PET-OMat-S (machine-learned potential) predicts that Mn2ZnC (R-3m) has an E_f of -0.1 eV atom⁻¹.
r2SCAN+rVV10 predicts that C6H14O5 (C2) (at 6 GPa) (remark: doubtful) has a CBM effective mass of 2.66 m₀.
PET-OMat-S (machine-learned potential) gives Ba6Re2N6O (R-3, rhombohedral) (+1.6% equibiaxial strain in (0001)) an energy difference ΔE with respect to the unstrained lattice of 4.065 meV/atom and a mean in-plane normal stress in the tension-positive convention of 1.671 GPa.
PET-OMat-S (machine-learned potential) gives Au7Pb (Fm-3m, cubic) a volume per atom of 19 Å3/atom.
MACE-MPA-0 (machine-learned potential) predicts that Heusler TiCu2Al (+1.2% equibiaxial strain in (111)) has an energy difference ΔE with respect to the unstrained lattice of 3.920 meV/atom and a mean in-plane normal stress in the tension-positive convention of 3.727 GPa.
MS-PBEl gives NbW2Mo4 (I4mm, tetragonal) a N(E) within ~0.2 eV of EF of 0.444 states/eV per atom.
PET-OMat-S+D3(BJ) (machine-learned potential) predicts that ordered CdSn0.5Ge0.5P2 (C2, monoclinic) has a volume per atom of 24 Å3/atom.
r2SCAN+D3(BJ) predicts that CS2 (Pa-3, cubic) has a c44 of 4.12 GPa and an isotropic Poisson ratio (VRH) of 0.296.